Computed values

Within r2SCAN ΔSCF on r2SCAN+rVV10 geometries, a surface Ti atom (bonded to 5 N, and to C of the adsorbate; 0.1 Å below the adsorbate-free surface's top heavy atom) beside intact adsorbed AlMe2Cl on bare (100) face of TiN (at a coverage of 0.86/nm²) (remark: its lab check passed, but had no case like this) is found to have a Ti 2p3/2 binding energy shift relative to the substrate peak of 0.05 eV, an initial-state component of the Ti 2p3/2 binding energy shift with respect to the substrate line of 0.14 eV and a Ti 2p3/2 final-state shift vs. the substrate line of -0.09 eV.